DFT results

DFT-r2SCAN run on Sc4OsCl4 (110) in C2/c, film thickness 15.9 Å finished: γ_surf = 0.21 J m⁻²
SevenNet-0 (machine-learned potential) run on Hf2RhZn (110) in P4/mmm, film thickness 9.3 Å finished: γ_surf = 1.37 J m⁻²